1. monoclinic AlNbO4: rVV10 computed smallest valence-to-conduction band gap at the same k-point 3.934 eV
2. triclinic Ag2ScAlSTe3 in P1, on the lattice of Ag2AlGaSTe3: r²SCAN hole conductivity effective mass (directional harmonic mean) 0.846 mₑ
3. Mo2V2C3 in R3m: SCAN+rVV10 DOS near E_F (about ±0.2 eV) 0.572 states/eV per atom
4. monoclinic C3ClN in P21/m, at 3 GPa: rev-vdW-DF2 atomic volume 14.4 Å³/atom
5. cubic LaCo2 in Fd-3m, no spin: OFR2 (remark: doubtful: it includes the strain energy of another functional's geometry) relative energy (reference: run with ferromagnetic initial moments) 19.37 meV per Co atom
6. hexagonal Y3Ni2Ag3 in P-62m, +2% biaxial strain in the (0001) plane, other dimensions held: LDA (remark: doubtful: the average over energy may be far from the value at the Fermi level itself, and can even change the other way) DOS near E_F (about ±0.2 eV) 0.738 states/eV per atom
7. tetragonal Cs2NiF5 in P4/mmm: r²SCAN density 4.177 g/cm^3, average nearest-neighbour interatomic distance 2.159 Å, length of lattice vector a 6.381 Å, c 4.096 Å, average of the 6 shortest interatomic distances from the Ni site 1.892 Å
8. rhombohedral Sc2MnVO6 in R3: MACE-MPA-0 (machine-learned potential) atomic volume 11.7 Å³/atom
9. monoclinic La3YAu4Ge4 in C2/m: HSE06 computed band gap 0.00 eV
10. cubic LiHfRhGe in F-43m: HSE06 (remark: without LO-TO splitting) ω_max(Γ) 414 1/cm
11. trigonal Pt2ZnGa2 in P-3m1: PBEsol wavenumber of the lowest-lying optical phonon at the Brillouin zone centre (negative if imaginary) 84.38 1/cm
12. tetragonal SnHgZn2S4 in I-42m, -3% biaxial strain in the (001) plane, other dimensions held: r²SCAN hole conductivity effective mass (directional harmonic mean) 1.476 mₑ, elastic strain energy 17.49 meV per atom, avg. in-plane stress (+ = tension) -4.027 GPa
13. tetragonal K2CdGeTe4 in I-42m: evGW0@PBEsol computed band gap 1.69 eV
14. MgLa2SiSe6 in R-3: SevenNet-0 (machine-learned potential) atomic volume 25.7 Å³/atom
15. hexagonal Co3N in P6322, +0.8% biaxial strain in the (10-10) plane: HSEsol maximum site-projected spin moment 1.472 Bohr magnetons
16. tetragonal Au3PSe4 in I-42m: PBEsol density 8.116 g/cm^3, average nearest-neighbour interatomic distance 2.406 Å, length of lattice vector a 5.799 Å, c 11.41 Å, average of the 4 shortest interatomic distances from the Au site 2.566 Å